Compound; Space group; Case; Theory; Remark; Result
cubic diamond (C); -; complex of a substitutional beryllium atom and a substitutional germanium atom, charge -1, spin 1/2, about C3v symmetry, nucleus: C with 3 C at 1.51 to 1.53 Å and 1 Be at 1.61 Å, 2.52 Å from the atom with the most spin, mean of 3 alike; PBEsol on HSE06 geometries; -; "¹³C isotropic hyperfine parameter a_iso 14.3 MHz; ¹³C anisotropic hyperfine parameter b (A∥ = a + 2b) 7.94 MHz; spin density integrated over the atom's Voronoi cell 0.066 electrons"
wurtzite GaN; P63mc; Sn on Ga's site next to interstitial H, net spin 0 μB at charge +2 and 1 μB at charge +1, in a metastable form at charge +2; DFT (r2SCAN); "one charge is never the lowest (negative U); the pair isn't bound at some charges; such values missed their lab check"; E_rel (q = +2, from the q = +1 geometry) 1.31 eV
α-cristobalite SiO2(101) with 4.9 single silanols per nm²; -; "band of the wag of CH2 bonded to C and O (mixed with the umbrella of CH3 bonded to C; 3 modes per cell) at the reacting site after the step O-H* + Hf(OEt)4 → O-Hf(OEt)3* + EtOH, 1.6 nm² cell"; DFT-PBEsol; "such values missed their lab check in r2SCAN+rVV10; the product may have lower forms"; harmonic vibrational frequency (intensity-weighted average) 1340 cm-1
InP; F-43m; ordered alloy with Al on 1 of 8 In sites, electrically neutral F-43m cell of In₇AlP₈, shear loading along [11-2] on (111), fully relaxed apart from the imposed shear; RPBE; -; "τ_true at shear strain γ = 1.4% 0.35 GPa; τ_true at shear strain γ = 3.5% 0.86 GPa; τ_true at shear strain γ = 7% 1.61 GPa; τ_true at shear strain γ = 10.5% 2.27 GPa; τ_true at shear strain γ = 14% 2.83 GPa; τ_true at shear strain γ = 17.5% 3.30 GPa"
amorphous InGaZnO4 of low density (4.75 g/cm³); -; O atom (neighbours Ga at 1.95 Å (which has 4 O), In at 2.15 Å (5 O), In at 2.16 Å (5 O), In at 2.62 Å (6 O)), defect-free, quenched sample 5, 1 eV broadening, energy scale calibrated to ZnO's measured peak; LAK with a full core hole on r²SCAN geometries; "not checked against measurements; a learned potential made the glass"; "oxygen K-edge photoabsorption cross section at peak 1 of 2 1.34 Mb; σ_abs at O K-edge peak 2 of 2 0.55 Mb"
the reaction Ni(acac)2(g) + 16 O3(g) → Ni(s) + 10 CO2(g) + 7 H2(g) + 16 O2(g); -; acac: acetylacetonate; optB88-vdW//rev-vdW-DF2; this method missed its lab check, putting depositions too far uphill; "E_elec(products) − E_elec(reactants) -52.05 eV; reaction Gibbs energy at 200 °C with all gaseous species at partial pressures of 1 bar -63.38 eV; reaction Gibbs energy at 300 °C with all gaseous species at partial pressures of 1 bar -65.51 eV; reaction Gibbs energy at 400 °C with all gaseous species at partial pressures of 1 bar -67.62 eV"
a-InGaO (In:Ga = 1:2); -; O atom (bonded to 1 In and 2 Ga at 1.83 to 2.25 Å), defect-free quenched configuration #4; LAK on r²SCAN geometries; "such values missed their lab check; a learned potential made the glass"; ¹⁷O QCC (C_Q) 4.88 MHz
post-reaction complex for the gas-phase ligand metathesis MoH(O)₂Br + SiH₄ → MoH₂(O)₂ + SiH₃Br; -; in the singlet electronic state; ωB97X-D3(BJ); -; "entropy difference ΔS vs. free reactants (298 K, 1 bar) -135.4 J/(mol K); Σq_Hirshfeld (atoms of reactant 1) -0.08 e"
free-standing wurtzite (P6_3mc) ZnO(0001) slab with 10 cation layers; -; 2×2 supercell of area 36 Å², with 1 O²⁻ transferred across the film from its negative to its positive face; PBEsol on r²SCAN+rVV10 geometries; "not checked against measurements; the relaxation didn't fully converge; unsure, as the film's gap is nearly or fully closed in r2SCAN+rVV10"; "γ_surf (mean of both faces) 1.45 J/m2; relative energy (bulk P63mc wurtzite taken as zero) 163.4 meV per cation; E(film with charges on its faces) − E(bare film), per charge pair -1.588 eV; vacuum level on the side the polarization points toward minus that on the opposite side -0.02 eV"
anatase (TiO₂); -; complex of oxygen-site fluorine and oxygen-site nitrogen, charge +1, spin 1/2, about Cs symmetry, nucleus: O with 3 Ti at 1.91 to 2.00 Å, 2.75 Å from the atom with the most spin, mean of 2 alike; PBEsol on HSE06 geometries; this charge is never the stable one; "¹⁷O isotropic hyperfine coupling constant -9.47 MHz; anisotropic part b of the ¹⁷O hyperfine interaction (A∥ = a_iso + 2b) -7.57 MHz; CQ(¹⁷O) 0.78 MHz; spin density integrated over the atom's Voronoi cell 0.049 electrons"
SiH₃CH₃* → SiH₂CH₃* + H* step on Si-terminated NbSi₂(10-12) at a N(CH₃)₂ precoverage of 3.9 nm⁻²; -; simulation cell of 1.53 nm² in the surface plane; rev-vdW-DF2; "this method missed its lab check on clean surfaces' barriers; the layer rearranges into a higher form than its reference, and a lower one may exist; it binds differently on the clean surface"; coverage-induced shift of the transition-state energy from its clean-surface value, both relative to the gas phase 0.77 eV
4H-SiC; P63mc; Sc on Si's site next to interstitial F, 4H polytype, charge -1, spin 1/2, on the quasi-cubic site of Si, about C1 symmetry, nucleus: F with 3 Si at 1.88 to 2.14 Å and 1 Sc at 2.11 Å, part of the defect, 2.21 Å from the atom with the most spin; hybrid DFT (HSE06); this charge is never the stable one; "spin density integrated over the atom's Voronoi cell 0.022 electrons; atomic p spin population ρp (PAW sphere) 0.015 electrons"